DFT results

Crystal, Symmetry, System, Method, Remark, Density of states within about 0.4 eV of the Fermi level [states/eV per atom]
Hf4SiN3, P6_3/mmc, "O replacing N (ON) (site 1 of 2), 1/18 substitution", HSE06 hybrid DFT, "doubtful: the k-mesh, or the interpolation on it, may be too coarse", 0.314
Ba2PtInO6, Fm-3m, "P replacing O (PO), 1/24 substitution", DFT (PBEsol), -, 0.505
Y5Ga2Sn, Fmmm, "Cd replacing Sn (CdSn), 1/4 substitution", r2SCAN meta-GGA, -, 0.909
Mg5Rh6Bi, C2/m, "neutral missing Mg atom (VMg) (site 1 of 3), simulation box of 36 atoms", DFT (PBEsol), -, 0.501